Simulation summary

At the HSE06 level, Al on Zn's site next to a vacancy of Zn in wurtzite ZnO [P63mc] (charge 0, spin 1/2, about C1 symmetry, nucleus: Zn with 4 O at 1.93 to 2.01 Å, 2.01 Å from the atom with the most spin) shows a zinc-67 nuclear quadrupole coupling constant (NQCC) of 17.4 MHz, a η$_Q$ of 0.13, a net spin within the atom's Voronoi cell of 0.007 electrons, a local s-channel spin population (PAW-sphere projection) of -0.004 electrons, a p-orbital spin population in the atom's PAW sphere of -0.007 electrons and a d-projected spin magnetization within the atom's PAW sphere of 0.018 electrons.
According to r2SCAN on HSE06 geometries, a pair made of Sn substituting for In and a Ga vacancy defect in IGZO [P2/m, No. 10] (Ga and Zn ordered in rows, charge -1, spin 1/2, on the In site with 6 O at a mean 2.19 Å, about C1 symmetry, nucleus: Zn with 4 O at 1.94 to 2.00 Å, 1.97 Å from the atom with the most spin) (remark: the sign means little, as η is near 1) has a zinc-67 nuclear quadrupole coupling constant (NQCC) of 10.5 MHz.